{"formula": "diffusion of the interstitial C along the coincidence interface of NiAl(110) with Ru(0001)", "case": "matched at 8:15 surface cells, rotated by 30°, Ru strained by -0.2% and -2.2%", "xc": "RPBE", "remark": "the same calculation in r2SCAN missed its lab check; an idealized interface", "barrier height for diffusive migration along [001] [eV]": 1.69, "barrier height for diffusive migration along [11̄0] [eV]": 1.15, "minimum migration barrier over directions, relative to the bulk value [eV]": 0.74, "migration barrier in the easiest direction minus the bulk's, plus the segregation energy [eV]": -1.47}
{"formula": "otherwise H-saturated 3C-SiC(001)-2×1 slab", "case": "reaction AlCl3(g) → AlCl2* + Cl* (dissociative adsorption) at the two atoms of one dimer (bare Si and bare Si), 1.52 nm² surface cell", "xc": "r2SCAN+rVV10", "remark": "the saddle covers only a later part of the step", "R(Al-Si) in the transition-state geometry, new bond [Å]": 2.45, "R(Cl-Si) in the transition-state geometry, new bond [Å]": 2.10, "transition-state interatomic distance of the Al–Cl bond broken in the reaction [Å]": 3.24, "lower bound on the imaginary mode frequency at the first-order saddle point [cm^-1]": 29}
{"formula": "H-terminated Si(111) (one H per surface Si atom)", "case": "etch step (*Si)3SiH + OH(g) → (*Si)3Si• + H2O(g) (OH• taking H), 1.15 nm² surface cell", "xc": "HSE06-D3(BJ)//r2SCAN+rVV10", "remark": "this method missed its lab check on barriers; a lower path may exist; no saddle was found; semilocal DFT tends to lower or remove radicals' barriers", "largest forward energy span between any two states of the reaction profile, including desorption [eV]": 0.15}
{"formula": "alpha-quartz SiO2", "sg": "P3221", "case": "Ge on Si's site next to Sn on Si's site, charge -1, spin 1/2, about C1 symmetry, nucleus: O with 1 Ge at 1.71 Å and 1 Sn at 2.08 Å, 2.08 Å from the atom with the most spin", "xc": "DD-PBE0 on HSE06 geometries", "remark": "a lower, rearranged state exists", "isotropic ¹⁷O hyperfine constant A_iso [MHz]": -125, "axial component of the ¹⁷O hyperfine tensor, (A∥ − A_iso)/2 [MHz]": -40.3, "atomic spin population (Voronoi partitioning) [electrons]": 0.234}
{"formula": "c-boron arsenide", "case": "hafnium incorporated on the boron sublattice, -1 charge state, Hf relaxes to an interstitial-like position next to the vacated site", "xc": "HSE06", "remark": "rough, as its electronic state depends on the k-points; rough, as a distortion around the defect is nearly unstable", "Hf–As stretching force constant for the 5th to 6th nearest As among the neighbors of Hf and of its initial site [eV/Å²]": 8.0, "radial force constant for the 7th shortest Hf–As contact (counting As atoms neighbouring Hf or its unrelaxed site) [eV/Å²]": 0.4}
{"formula": "SiO₂ on pseudomorphic Si₀.₅Ge₀.₅(001) with the in-plane lattice constant of Si", "case": "Si dangling bond (backed by two Si and one Ge, a centre of the Pb family) near the interface, 0.9 Å into the Si0.5Ge0.5 from interface 1, total charge 0, reaction: Si-H + H2O → Si-OH + H2", "xc": "HSE06", "remark": "one path at one site in one model; the reactants have a lower arrangement; not checked against measurements", "energy barrier from the initial state to the transition state [eV]": 1.41, "reaction energy [eV]": -0.41}
{"formula": "the product complex of the gas-phase ligand exchange InH2(CH3) + AlH3 → InH3 + AlH2(CH3)", "case": "singlet", "xc": "r2SCAN-D4//ωB97X-D3(BJ)", "remark": "not checked against measurements", "enthalpy relative to the separated reactants at 298 K [kJ/mol]": -153.2}
{"formula": "ZB AlN containing 16.7% boron and 16.7% lutetium (cation basis)", "case": "unstressed, disorder represented by a single Al₃₂B₈Lu₈N₄₈ quasirandom cell", "xc": "r2SCAN+rVV10", "effective CN of N": 2.8, "average bond length of N [Å]": 1.761}
{"formula": "solid Cu2(C10H21N2)2 (C10H21N2 has SMILES CCC(C)N=C(C)[N-]C(C)CC)", "case": "molecular crystal, space group C2/c, 2 formula units per primitive cell, an ordered model of a disordered crystal", "xc": "r2SCAN-D4//rev-vdW-DF2", "remark": "the same calculation in rev-vdW-DF2 missed its lab check on differences between like compounds; melting and decomposition are ignored; this method overstates metal-organics' vapor pressures, on average over tenfold; the crystal's structure is less sure, from a coarse mesh; a very soft mode may overstate the entropy and pressure", "decimal logarithm of the saturated vapour pressure in Pa at 125 °C": 1.8}
{"formula": "amorphous phase of Ti₃₆Si₂₄C₄₀", "case": "melt-quench model", "xc": "r2SCAN on PBEsol geometries", "remark": "some light atoms bonded to each other; not fully relaxed; a learned potential made the glass", "Fermi-level density of states [states/(eV atom)]": 0.36}
{"formula": "hydroxylated monoclinic HfO2(001), with 7.6 bridging OH per nm²", "case": "F atom (bonded to Mo; F-Mo 1.84 Å; one of 2 alike) of intact adsorbed MoF6, coverage 0.95 per nm²", "xc": "r2SCAN on r2SCAN+rVV10 geometries", "remark": "at best metastable, as a reacted form is lower", "ground-state Bader charge of F [e]": -0.54, "max–min spread in initial-state F 1s chemical shifts among like atoms [eV]": 0.14}
{"formula": "a-InGaO (In:Ga = 1:5)", "case": "O atom (bonded to 1 In and 2 Ga; 2.34 Å from the defect) at an O vacancy holding two H (charge +2; as one H on metal and a hydroxyl; the missing O was bonded to 1 In and 2 Ga; nearest metals Ga at 1.8 Å, Ga at 1.9 Å, In at 2.3 Å, Ga at 3.1 Å and Ga at 3.3 Å)", "xc": "r2SCAN", "remark": "such values missed their lab check; a learned potential made the glass", "NQCC C_Q for ¹⁷O [MHz]": 5.57, "EFG asymmetry parameter η": 0.67}
{"formula": "first-order saddle point on the gas-phase addition pathway from MoOCl₄ + HBr to Mo(OH)BrCl₄", "case": "singlet-state reaction", "xc": "ωB97X-D3(BJ)", "length of the H-Br bond being cleaved [Å]": 1.70, "H–Br Mayer BO (bond being broken)": 0.50, "Mo-Br distance (forming bond) [Å]": 2.78, "Mayer bond order (MBO) of the Mo–Br bond being formed": 0.67, "H-O distance (forming bond) [Å]": 1.22, "Mayer bond order (MBO) of the H–O bond being formed": 0.42}
{"formula": "Os/TiN(111) (Ti-terminated, clean), single adatom", "xc": "transition-state theory on r2SCAN+rVV10 with rev-vdW-DF2's prefactor", "remark": "this method missed its lab check on barriers; the program warned about an electronic state; the slab's magnetism may be an artefact", "rate constant k_hop(25 °C) per path, easiest direction [s⁻¹]": 960000, "rate constant k_hop(100 °C) per path, easiest direction [s⁻¹]": 1.7e+07, "rate constant k_hop(250 °C) per path, easiest direction [s⁻¹]": 4.7e+08, "rate constant k_hop(400 °C) per path, easiest direction [s⁻¹]": 2.9e+09}
{"formula": "Mo(CH₂CHCH₂)₄* on CH₂CHCH₂-precovered Mo(110), 2.9 CH₂CHCH₂ nm⁻²", "case": "surface cell area 1.75 nm²", "xc": "RPBE//rev-vdW-DF2", "remark": "the same calculation in rev-vdW-DF2 missed its lab check on clean surfaces; the layer rearranges into a higher form than its reference, and a lower one may exist; the search may have missed a lower arrangement of the layer; it binds differently on the clean surface", "adsorption energy penalty vs. the clean surface (positive = weaker binding) [eV]": 1.47}
{"formula": "lithium in place of an tungsten atom in amorphous W₆₄B₂₀N₁₆", "case": "averaged over sites", "xc": "r2SCAN", "remark": "not checked against measurements; a learned potential made the glass; only 2 sites gave a value; sites were chosen for an easy hop of the host's atom", "attractive interaction energy with a neighbouring W vacancy (negative if repulsive) [eV]": 0.38, "jump barrier into an adjacent tungsten vacancy [eV]": 0.27, "difference in vacancy-mediated diffusion activation energy from W self-diffusion, taken as barrier difference less vacancy binding energy [eV]": -0.99}
{"formula": "Ge(100)-(2×1):H,OH (one of each per dimer, OH at the same end of every dimer in a row)", "case": "band of the wag of CH2 bonded to C and N (mixed with the umbrella of CH3 bonded to C; 3 modes per cell) at the reacting site after the step O-H* + Hf(NEtMe)4 → O-Hf(NEtMe)3* + HNEtMe, cell area 1.3 nm²", "xc": "PBEsol", "remark": "not checked against measurements; the product may have lower forms", "IR intensity per cell with the field normal to the surface [km/mol]": 5.1}
{"formula": "zinc-blende ZnS", "sg": "F-43m", "case": "Ge on Zn's site, net spin 1 μB at charge +1 and 0 μB at charge 0", "xc": "r2SCAN + one-dimensional multiphonon theory with HSE06 coupling", "remark": "other routes probably dominate; such values missed their lab check badly, and real capture can be far faster", "hole capture cross-section σp at 300 K via direct multiphonon emission, defect charge q = 0 before capture [cm²]": 2.7e-20}
{"formula": "isolated C adatom on Rh(100)", "xc": "transition-state theory on RPBE with r2SCAN+rVV10's prefactor", "remark": "the same calculation in r2SCAN+rVV10 missed its lab check on barriers", "rate constant k_hop(25 °C) per path, easiest direction [s⁻¹]": 1.7e-10, "rate constant k_hop(100 °C) per path, easiest direction [s⁻¹]": 6e-06, "rate constant k_hop(250 °C) per path, easiest direction [s⁻¹]": 0.90, "rate constant k_hop(400 °C) per path, easiest direction [s⁻¹]": 660}
{"formula": "gaseous GaHMe2", "case": "name: hydridodimethylgallium", "xc": "binary-encounter-Bethe (BEB) theory on G0W0 levels//ωB97X-D3(BJ)", "remark": "not checked against measurements", "electron energy at the peak of the ionisation cross section [eV]": 72}
{"formula": "In₂O₃ in the amorphous phase", "case": "O atom (bonded to 3 In; 3.33 Å from the defect) at interstitial H (charge -1; as a hydroxyl; nearest metals In at 2.6 Å, In at 2.7 Å, In at 2.8 Å, In at 3.5 Å and In at 3.6 Å)", "xc": "r2SCAN", "remark": "such values missed their lab check; a learned potential made the glass; the structure isn't a minimum in HSE06; it may ionize in a larger cell; metals trap two of the electrons, and in HSE06 such forms are almost never as stable as charge +1; includes a lasting rearrangement of the glass", "NQCC C_Q for ¹⁷O [MHz]": 4.95, "EFG asymmetry parameter η": 0.17}
{"formula": "zircon-type hafnium silicate", "case": "titanium incorporated on the hafnium sublattice next to nitrogen incorporated on the oxygen sublattice, Q = 0, S = 1/2, point group ~Cs", "xc": "PBEsol on HSE06 geometries", "integrated spin density summed over all Hf sites [electrons]": -0.01, "integrated spin density summed over all N sites [electrons]": 0.78, "integrated spin density summed over all O sites [electrons]": 0.22, "integrated spin density summed over all Si sites [electrons]": 0.01, "integrated spin density summed over all Ti sites [electrons]": -0.02}
{"formula": "non-crystalline SiO₂ on the (2̄01) plane of beta-phase Ga₂O₃", "case": "Ga atom (bonded to 4 O at 1.78 to 2.08 Å; 4.5 Å from the defect's centre; 1.2 Å into the β-Ga2O3 from the interface) at interstitial H (charge +1; 0.3 Å into the β-Ga2O3 from the interface) in a stack", "xc": "r2SCAN ΔSCF on HSE06 geometries", "remark": "atoms' shifts narrowly missed their lab check; one small model of the interface; a lower structure may be missing", "Ga 2p core-level binding-energy shift vs. the mean line in undefected β-Ga₂O₃ [eV]": 0.82}
{"formula": "InGaAs₂", "case": "As recoil, CuAu-type ordered zinc blende, 2 Ga + 2 In nearest neighbours, 144-atom supercell, 0 K, PKA along [1 -0.03 0.14], 47° from the nearest bond, impact parameter 1.8 Å to the Ga atom 4.5 Å ahead along the path, single trajectory at E_PKA = 11.9 eV", "xc": "RPBE on r2SCAN geometries", "remark": "not checked against measurements", "stored defect energy after relaxation [eV]": 5.00}
{"formula": "a-GaZnO (Ga:Zn = 5:1)", "case": "O atom (bonded to 3 Ga; 3.92 Å from the defect) at interstitial H (charge -1; as H on metal; nearest metals Ga at 1.6 Å, Ga at 1.6 Å, Ga at 2.9 Å, Ga at 3.0 Å and Ga at 3.3 Å)", "xc": "LAK on r2SCAN geometries", "remark": "such values missed their lab check; a learned potential made the glass; usually not the lowest form at this charge", "NQCC C_Q for ¹⁷O [MHz]": 5.15}
{"formula": "the reaction Ru(chd)(CO)3* → Ru(CO)3* + chd* on Ru(10-15) precovered with 5.9 O per nm²", "case": "1.69 nm² cell, chd: 1,3-cyclohexadiene", "xc": "optB88-vdW//rev-vdW-DF2", "remark": "the same calculation in rev-vdW-DF2 missed its lab check on clean surfaces' barriers; the barrier may be far too high, as the path may not begin at the reactant's lowest pose; the layer rearranges into a higher form than its reference, and a lower one may exist; the search may have missed a lower arrangement of the layer; DFT didn't follow the whole path", "transition-state energy relative to the gas-phase reactant [eV]": -1.06}
{"formula": "V_As near the HfO₂/InAs(001) interface (In-terminated InAs)", "case": "at 1.9 Å into InAs off interface 1, the cation-terminated InAs (001) upper face bordering HfO₂, with bonds to 4 In", "xc": "HSE06", "remark": "one site in one model; this method missed its lab check", "a_iso (115In, atom with the most spin, q = 0) [MHz]": 2091.8}
{"formula": "β-Si3N4(0001) with 6.0 NH2 and 6.0 NH per nm²", "case": "band of the scissor of NH2 bonded to Hf (mixed with the scissor of NH2 bonded to Hf and Si; 2 modes per cell) at the reacting site after the step N-HfCl(NH2)2* + NH3 → N-Hf(NH2)3* + HCl (earlier: HfCl4 binds at N-H and loses Cl as HCl, then NH3 replaces the grafted group's Cl with NH2, releasing HCl (twice)), 1.5 nm² cell", "xc": "PBEsol", "remark": "not checked against measurements; the product may have lower forms", "IR intensity per cell with the field normal to the surface [km/mol]": 10}
{"formula": "the gas-phase protolysis Ni(EtCp)2 + HCl → Ni(EtCp)Cl + EtCpH", "case": "EtCpH: 1-ethylcyclopentadiene", "xc": "ωB97M-V//ωB97X-D3(BJ)", "remark": "this method missed its lab check on transition metals' reaction enthalpies", "H(products) − H(reactants) at 298 K [kJ/mol]": 6.3, "Gibbs free energy change for the reaction at 100 °C and 1 bar [kJ/mol]": -13.6, "Gibbs free energy change for the reaction at 200 °C and 1 bar [kJ/mol]": -18.7, "Gibbs free energy change for the reaction at 300 °C and 1 bar [kJ/mol]": -23.6, "Gibbs free energy change for the reaction at 400 °C and 1 bar [kJ/mol]": -28.3}
{"formula": "a-GaZnO (Ga:Zn = 1:5)", "case": "Ga atom (bonded to 4 O; 3.11 Å from the defect) at an O vacancy with one H 2.3 Å away (charge -1; as H on metal; the missing O was bonded to 1 Ga and 3 Zn; the metals nearest to the vacant site are Zn at 1.3 Å, Ga at 1.5 Å, Zn at 2.0 Å, Zn at 2.4 Å and Zn at 3.5 Å)", "xc": "r2SCAN", "remark": "not checked against measurements; a learned potential made the glass; metals trap two of the electrons, and in HSE06 such forms are almost never as stable as charge +1; without the cell's charged background, about 0.2 eV higher per unit of positive charge; with the core hole its sign may differ", "Ga 1s binding energy shift without final-state effects, relative to the Ga average in the defect-free film [eV]": -0.04, "initial-state Ga 1s core-level shift (CLS) from the same atom's binding energy in the pristine structure [eV]": 0.11}
{"formula": "HBr-covered hexagonal La₂O₃(0001) (7.5 HBr per nm², starting from the bare surface)", "case": "1.20 nm² surface cell", "xc": "r2SCAN+rVV10", "remark": "a rebuilt layer, which a real surface needn't reach; from a provisional projection", "mean ICOHP for Br-La pairs where the added Br binds to 3 La [eV]": -2.02, "mean bromine–lanthanum bond order (ICOBI) for added bromine bound to 3 La": 0.35}
{"formula": "Si-substituted InAlP₂ (P-4m2, 6.25% of In atoms replaced, dopant density 6.8×10²⁰ cm⁻³)", "case": "neutral dopants arranged periodically in an ordered alloy, fixed undoped r2SCAN cell, without spin-orbit interaction", "xc": "LAK on r2SCAN geometries", "remark": "not checked against measurements", "doped-to-undoped band velocity ratio at the Fermi surface, corrected for supercell band folding": 0.95, "spectral weight of the unfolded band at the Fermi surface [%]": 79, "Si character of the band at the Fermi surface [%]": 8.9, "contribution of the replaced host atom to the band at the Fermi surface before doping [%]": 2.6}